Simulation summary

formula; symmetry; case; method; remark; result; lab value
LaZnGa3; -; (100)-oriented slab, thickness ~9 Å, Al replacing the outermost Ga atoms; MVS; -; work function 4.23 eV; -
orthorhombic BaYAgSe3(110) surface; Cmcm; 4.0 Å thick film; DFT (LDA); doubtful: it includes the strain energy of another functional's geometry; specific surface energy 0.83 J/m^2; -
tetragonal Ba4SbTe2Cl; I4/mmm; -; N12; doubtful; CBM effective mass 0.40 m0; -
monoclinic wolframite scandium orthoniobate; -; Ba-for-Sc substitution (Ba_{Sc}), substituted fraction x = 1/4; r²SCAN+D3(BJ); -; "M_tot per cell 1 μ_B; largest single-site spin moment (m_max) 0.450 μ_B"; -
orthorhombic Nb5W; Cmmm; neutral Nb-site vacancy (V_{Nb}) (next to 12 Nb and 2 W), 24-atom supercell, Nb-rich conditions; MACE-MPA-0 (machine-learned potential); -; defect formation energy 3.19 eV; -
triclinic ordered Mg0.5Cd0.25Hg0.25Te0.25Se0.75; P1; -; PET-OMAD-S (machine-learned potential); -; atomic volume 28.8 Å³ per atom; -
monoclinic Sn2TeSeO10; C2; -; DFT-HSE06; doubtful: two programs disagree under PBEsol; mean bond length at the Te site for 4-fold coordination 1.802 Å; -
α-divanadium pentoxide; Pmmn; P-for-vanadium substitution (P_{V}), substituted fraction x = 1/8; PBEsol+U; -; "calculated largest spacing between adjacent energy levels near the Fermi level 1.759 eV; calculated highest occupied to lowest unoccupied eigenvalue gap 1.759 eV"; undoped V2O5 (orthorhombic, Pmmn): band gap = 2.24 eV (semiconducting state, below transition temperature)
monoclinic AgBi2S3F; P2_1/m; -; DFT-HSE06; doubtful: it relaxed to a cell whose proportions differ from the given one's by over 8%; calculated E_g (direct) 2.074 eV; -
orthorhombic ScNiP(100) surface; Pnma; 12.5 Å thick film; OFR2; -; calculated bandgap energy 0.00 eV; -
orthorhombic TiPtAu7; Imm2; -; DFT-PBEsol; -; E_f -0.14 eV/atom; -
cubic Au4In7Bi; P-43m; neutral native Au interstitial (Au_{i}), 24-atom supercell, referenced to the pure elements; DFT-PBEsol; -; defect formation energy 0.77 eV; -